Simulation summary

zirconium titanium vanadium nitride ZrTiVN3 (P3m1, No. 156), (11-20)-oriented surface, 6.1 Å film | MACE-MPA-0 (machine-learned potential) | surface energy σ: 2.0 J/m2